compound	space group	system	functional	remark	result	observed
CaCuO2	P4/mmm	-	r²SCAN+U	without scattering by spins	a-axis lattice thermal conductivity κ<sub>lat</sub> at room temperature (r2SCAN+U, phonon BTE) 11.28 W/m-K; b-axis κ<sub>L</sub> at room temperature from the phonon BTE with r2SCAN+U 11.28 W/m-K; c-axis lattice thermal conductivity at room temperature from the Boltzmann transport equation with r2SCAN+U 7.61 W/m-K; largest eigenvalue of κ<sub>lat</sub> (r2SCAN+U, phonon BTE, T = 300 K) 11.28 W/m-K; orientation-averaged κ<sub>ph</sub> at room temperature with all elements monoisotopic (Boltzmann transport, r2SCAN with a Hubbard U correction) 10.20 W/m-K	-
V<sub>5</sub>S<sub>8</sub> (pentavanadium octasulfide)	C2/m, monoclinic	(010)-oriented surface	r2SCAN meta-GGA	-	γ<sub>surf</sub> 0.67 J/m2	-
Ho<sub>3</sub>IrB<sub>7</sub>	Cmcm, orthorhombic	-	r2SCAN meta-GGA	-	B<sub>0</sub> 187 GPa	-
ZnBeSe<sub>2</sub>	I-42d, tetragonal	temperature: 300, grain: 20, mass of: Zn, mass: 200.6	Boltzmann equation in r²SCAN, with Zn's mass set to 200.6	-	off-diagonal share of the phonon thermal conductivity at room temperature from r2SCAN Boltzmann transport with one atomic species assigned a different mass 0.82 %; 4-phonon to total scattering rate ratio τ<sub>4ph</sub>⁻¹/τ<sub>tot</sub>⁻¹ for heat-carrying modes with one element's mass rescaled (phonon BTE, r2SCAN, 300 K) 7.6 %; Λ<sub>50</sub> at room temperature (phonon BTE, r2SCAN, mass of one element changed) 289.6 nm; a-axis lattice thermal conductivity κ<sub>lat</sub> at room temperature with mass substitution on one element (r2SCAN, phonon BTE) 9.01 W/m-K; phonon thermal conductivity along the b axis at room temperature from r²SCAN Boltzmann transport calculations with the mass of one atomic species modified 9.01 W/m-K; r²SCAN Boltzmann transport lattice thermal conductivity κ<sub>lat</sub> along c at room temperature with an artificial mass for one element 9.10 W/m-K	-
VSb<sub>3</sub>O<sub>7</sub> (112) surface	P-1, triclinic	-	r²SCAN+rVV10	perhaps lowered by a distortion	γ<sub>surf</sub> 0.48 J/m2	-
Li<sub>5</sub>Bi<sub>2</sub>Fe<sub>3</sub>O<sub>10</sub>	P1, triclinic	-	r²SCAN+U	-	site magnetic moment (max.) 3.88 Bohr magnetons; volume magnetization μ<sub>0M</sub> 0.00 T; ferromagnetic stabilization energy relative to the lowest competing magnetic order -11 meV per magnetic atom	-
Mn<sub>2</sub>TeO<sub>6</sub>	P4<sub>2</sub>/mnm, tetragonal	-	r2SCAN meta-GGA	-	site magnetic moment (max.) 3.32 Bohr magnetons; volume magnetization μ<sub>0M</sub> 0.00 T; ferromagnetic stabilization energy relative to the lowest competing magnetic order -39 meV per magnetic atom	-
bixbyite-type ferric oxide (111) surface	-	-	r²SCAN+U	-	γ<sub>surf</sub> 0.98 J/m2	Fe2O3 (haematite, R-3c): mean surface energy 1.357 J/m² (surface free energy in vacuo)